- rutile stannic oxide, nickel-for-tin substitution (Ni_{Sn}), charge-neutral: r²SCAN nearest-neighbor Ni–O distance (4 O atoms) 1.93 Å, radial force constant kr between Ni and each of its 4 nearest O neighbours 5.1 eV/Å², Ni–O distance (5th to 6th nearest O atoms) 1.94 Å, Ni–O stretching force constant for the 5th to 6th nearest O atoms 3.8 eV/Å²
- rock-salt magnesia, nickel-for-magnesium substitution (Ni_{Mg}), neutral defect with 2 unpaired electrons: PBEsol nearest-neighbor Ni–O distance (6 O atoms) 2.11 Å, radial force constant kr between Ni and each of its 6 nearest O neighbours 2.0 eV/Å²